compound & space group & case & functional & remark & result \\
\hline
PdInSn$_{2}$(11$\bar{2}$0) & P$\bar{3}$m1, No. 164 & 8.9 Å film & DFT (PBEsol) & - & mean distance to the nearest neighbour 2.714 Å; distance between the film's outermost nuclei 6.880 Å; shortest distance between two atoms 2.700 Å \\
H$_{2}$Cd$_{2}$O$_{2}$BrCl(11$\bar{2}$0) & P3m1, No. 156 & 5.5 Å film & DFT (PBEsol) & - & surface energy 0.35 J/m2 \\
KMnS$_{2}$ & C2/c, No. 15 & - & HSE06 hybrid DFT & - & magnetic moment 0.50 μB/atom \\
ZrSnS3Se & P3m1 & neutral S interstitial, 24-atom cell, from the pure elements & optB88-vdW & doubtful: it includes the strain energy of another functional's geometry & formation energy 1.05 eV \\
ZrTi2C3 & P-3m1 & (10-10) surface, 11.0 Å film & DFT (PBE) & - & work function 3.94 eV \\
Sr$_{2}$HfO$_{4}$ & Pbam, No. 55 & - & DFT (PBE) & - & lattice constant a 6.076 Å; lattice constant b 10.35 Å; lattice constant c 3.376 Å; density 6.535 g/cm³; mean distance to the nearest neighbour 2.225 Å; shortest distance between two atoms 2.074 Å \\
W$_{2}$S$_{5}$O & I4/mmm, No. 139 & - & DFT-LDA & - & formation energy -0.60 eV/atom \\
C15 ZrFe$_{2}$ & - & neutral v$_{Fe}$ center, 24-atom cell & DFT (PBEsol) & - & mean outward shift of the defect site's first shell of neighbours -0.007 Å; largest shift of a host atom 0.024 Å \\
Al$_{4}$SeS$_{3}$ & P3m1, No. 156 & As$_{Se}$ center, 1 in 4 & PBE+D3(BJ) & doubtful & substitution energy 2.18 eV \\
LiAg$_{2}$Br$_{3}$(100) & Cmmm, No. 65 & 8.4 Å film & HSE06 hybrid DFT & - & electron affinity 3.51 eV \\
Al$_{6}$As$_{5}$P(010) & Cm, No. 8 & 12.1 Å film & DFT (PBE) & - & electron affinity 4.31 eV \\
MnCu$_{5}$(001) & P2/m, No. 10 & 19.0 Å film & DFT (PBE) & - & density of states within about 0.2 eV of the Fermi level 0.450 states/eV per atom; spin polarisation near the Fermi level -30.00 %; largest spin moment on one atom 3.332 μB \\
In$_{6}$Se$_{5}$S & Cm, No. 8 & - & PBE+D3(BJ) & - & electron effective mass 0.08 m_e \\
MnFeCo$_{2}$(010) & Immm, No. 71 & 4.1 Å film & DFT (PBEsol) & - & density of states within about 0.2 eV of the Fermi level 0.941 states/eV per atom; spin polarisation near the Fermi level -43.74 %; largest spin moment on one atom 3.571 μB \\
Sc$_{2}$AlN$_{3}$ & Immm, No. 71 & Sn$_{Sc}$ center, 1 in 10 & DFT (PBE) & - & lattice constant a 3.084 Å; lattice constant b 4.469 Å; lattice constant c 9.268 Å; mean distance from the doped site to its 6 nearest neighbours 2.218 Å; change in volume per atom 0.361 % \\
Hf4NbC3N2 & Imm2 & - & DFT (PBEsol) & without LO-TO splitting & highest zone-center phonon 642 cm-1 \\
orthorhombic NiGe(100) & Pnma, No. 62 & 7.9 Å film & DFT (PBEsol) & - & work function 4.52 eV \\
TaMoO$_{4}$ & Pm, No. 6 & freestanding sheet, 1 layer & rSCAN & - & density of states within about 0.2 eV of the Fermi level 0.293 states/eV per atom \\
LaCoSi(100) & P4/nmm, No. 129 & 8.1 Å film & DFT (PBE) & - & magnetic moment 0.00 μB/atom \\
CaN$_{2}$ & - & thin (100)-oriented layer, about 9 Å thick, with Ba for the outermost Ca & PBE+D3 & - & density of states within about 0.2 eV of the Fermi level 0.622 states/eV per atom \\
WMoSTe$_{3}$ & P3m1, No. 156 & neutral v$_{Mo}$ center, 24-atom cell & HSE06 hybrid DFT & doubtful: the moment doesn't fit the electron count, so bands are partly filled on this k-mesh & calculated gap between filled and empty levels 0.000 eV; net spin moment of the cell 1.5 μB; largest spin moment on one atom 0.440 μB \\
Hf$_{2}$TiVO$_{8}$ & Pm, No. 6 & Cl$_{O}$ center (site 3 of 8), 1 in 16 & WC & doubtful: it includes the strain energy of another functional's geometry & substitution energy 2.45 eV \\
NbSiC$_{2}$ & P6$_{3}$mc, No. 186 & neutral v$_{Nb}$ center, 32-atom cell, from the pure elements & PET-MAD-S 1.6 (machine-learned potential) & - & formation energy 4.44 eV \\
Cd$_{6}$Se$_{3}$Te$_{2}$S & Cm, No. 8 & - & vdW-DF-C09 & doubtful: it includes the strain energy of another functional's geometry & formation energy -0.47 eV/atom \\
Au3AsS3 & R3c & Sb substituting for As, 1 in 4 & DFT (PBEsol) & - & substitution energy -0.41 eV \\
BiTeCl & P63mc & neutral Li interstitial, under -1% of biaxial strain in the (0001) plane (on the ordered crystal's own axes), 24-atom cell, from the pure elements & r²SCAN+rVV10 & doubtful: it includes the strain energy of another functional's geometry & formation energy -0.92 eV \\
WMoO$_{4}$ & P$\bar{6}$m2, No. 187 & neutral v$_{W}$ center, 24-atom cell, from the pure elements & PBE+D3(BJ) & - & formation energy 5.09 eV \\
EuSrAsI & R3m, No. 160 & - & PET-OMat-S (machine-learned potential) & - & volume 35.2 Å³/atom \\
ZrTiSi2 & Pmc21 & - & PET-OMat-S (machine-learned potential) & - & volume 16.5 Å³/atom \\
NaAgH$_{2}$F$_{4}$(010) & C2/m, No. 12 & 8.8 Å film & DFT (PBEsol) & - & electron affinity 3.09 eV \\
Pt$_{2}$Si$_{3}$(0001) & P6$_{3}$/mmc, No. 194 & 18.1 Å film & rev-vdW-DF2 & - & calculated band gap 0.00 eV \\
MgCdO2 & P-4m2 & - & DFT (PBEsol) & - & lattice constant a 3.383 Å; lattice constant c 4.868 Å \\